Computed values

Compound  Symmetry  Theory  Formation energy [eV per atom]
Eu2 Ga1 Zn1  Fm-3m  r²SCAN  -0.4
Ga1 In7 Sn4  C2/m  r²SCAN  0.1